PBEsol gives a Sn atom occupying a Hf lattice site (Sn_Hf) (site 1 of 2) in Hf2CSe (space group R3m) (substitution level 1/14) a substitution energy E_sub of 5.04 eV.

r²SCAN gives the Rh4PdGa5(101) surface (space group P4/mmm) (t_film = 11.6 Å) (remark: doubtful: it includes the strain energy of another functional's geometry) a surface energy of 1.94 J/m^2.

PBEsol predicts that YGeS (space group P4/nmm) has a density of states N(E) averaged over approximately EF ± 0.2 eV of 0.335 states/eV per atom, a modulus of rigidity (Hill average) of 56.26 GPa, an E_Hill of 139.1 GPa, a C11 of 181.5 GPa, a C12 of 61.90 GPa and a C13 of 39.09 GPa.

optPBE-vdW predicts that RhPtGe2 (space group Pmn2_1) has a density of states N(E) averaged over approximately EF ± 0.2 eV of 0.197 states/eV per atom.

HSEsol gives the (001) surface of TaTi2O6 (space group P42/mnm) (8.9 Å film) (remark: doubtful: this k-mesh is coarse for a metal) an ionization potential of 4.72 eV.

BEEF-vdW gives Pb substituting for Sb (next to 2 Y and 4 Zr) in Y2ZrSb3 (space group I4/mmm) (1 in 15) a substitution energy E_sub of 1.03 eV.

r²SCAN+SOC predicts that a Pt atom occupying a Rh lattice site (Pt_Rh) in RhBO3 (space group R-3c) (substitution level 1/8) has a M_tot per cell of 0.975 μB, a maximum site-projected spin moment of 0.477 μB and a magnitude of the largest atomic orbital magnetic moment of 0.085 μB.

HSE06 gives the AgCu9(110) surface (space group Pmmm) (t_film = 6.3 Å) a theoretical electronic band gap of 0.00 eV.

HSE06 gives the (100) surface of NbNiAs (space group Pnma) (12.5 Å film) a density of states N(E) averaged over approximately EF ± 0.2 eV of 0.460 states/eV per atom.

PBEsol gives the neutral In vacancy (V_In) (site 3 of 8) in In8P4As3Sb (space group Cm) (32-site supercell, all Δμ = 0 relative to the elemental phases) (remark: doubtful) an E_form of 3.66 eV.

PBEsol gives the SrAuBi(11-20) surface (space group P6_3mc) (t_film = 9.6 Å) an average distance from each atom to its closest neighbor of 2.940 angstrom, a film thickness (nucleus to nucleus) of 7.649 angstrom and a minimum nearest-neighbour distance of 2.844 angstrom.

MACE-MPA-0 (machine-learned potential) predicts that Zr8Cr2FePt (space group C222) has a modulus of rigidity (Hill average) of 17.10 GPa, an E_Hill of 48.63 GPa, a highest zone-center phonon frequency of the computed cell of 185.7 cm^-1, an E_mix (ref. Zr8Fe3Pt and Zr8Cr3Pt, both C222) of -1.429 meV/atom, a νH of 0.422 and a longitudinal wave velocity of the polycrystalline aggregate of 4.084 km s⁻¹.

PBEsol predicts that the LaCuIn3(100) surface (space group I4mm) (t_film = 4.5 Å) has a work function of 4.12 eV.

PBEsol gives the MnFe5Ni6(100) surface (space group C2/m) (t_film = 6.1 Å) an average distance from each atom to its closest neighbor of 2.449 angstrom, a film thickness (nucleus to nucleus) of 4.034 angstrom and a minimum nearest-neighbour distance of 2.446 angstrom.

HSE06 predicts that neutral antisite vanadium on the Li sublattice (next to 4 Li, 4 N and 2 V) in Li7VN4 (space group P4_2/nmc) (48-atom simulation cell) (remark: doubtful) has a theoretical width of the largest electronic gap close to EF of 2.031 eV.

vdW-DF-cx predicts that Y4O2I3Br (space group Cm) has a density of states N(E) averaged over approximately EF ± 0.4 eV of 0.534 states/eV per atom.

r²SCAN predicts that a Si atom occupying an As lattice site (Si_As) in zircon-type ScAsO4 (space group I4_1/amd) (16.7% Si substitution) has a M_tot per cell of 1 μB and a maximum site-projected spin moment of 0.191 μB.

SevenNet-0 (machine-learned potential) predicts that the (11-20) surface of AuGaS2 (space group R-3m) (5.4 Å film) (remark: doubtful: the cell's symmetry or starting geometry may have kept it from a lower structure) has a surface energy of 0.32 J/m^2.

r²SCAN predicts that a Fe atom occupying a Mn lattice site (Fe_Mn) in Cs2MnSnTe4 (space group P-1) (substitution level 1/4) has a M_tot per cell of 19 μB and a maximum site-projected spin moment of 4.504 μB.

r²SCAN+rVV10 predicts that the Nb2Co2In(100) surface (space group P4/mbm) (t_film = 14.0 Å) has a surface energy of 2.58 J/m^2.

PET-MAD-S 1.6 (machine-learned potential) predicts that the (100) surface of La4Pd2Ag5 (space group P2/m) (14.8 Å film) has a surface energy of 0.91 J/m^2.

r²SCAN predicts that Ga8Al4AsPSb10 (space group Cm) has a density of 4.946 g cm⁻³, an average distance from each atom to its closest neighbor of 2.591 angstrom, an a-axis lattice constant of 42.62 angstrom, a lattice parameter b of 4.288 angstrom, a c-axis lattice parameter of 7.421 angstrom and a β (conventional cell) of 100.0 °.

HSE06 gives the Sn2GeSi(100) surface (space group Ama2) (film thickness: 8.5 Å, termination: H) an E_vac − E_CBM of 3.40 eV.

LDA predicts that a P atom occupying a S lattice site (P_S) (site 1 of 5) in W2V2S5Se3 (space group P3m1) (20% P substitution) has a density of states N(E) averaged over approximately EF ± 0.4 eV of 0.420 states/eV per atom, an electron spin polarization in an energy window around EF of -5.27 %, a M_tot per cell of 0.574 μB and a maximum site-projected spin moment of 0.646 μB.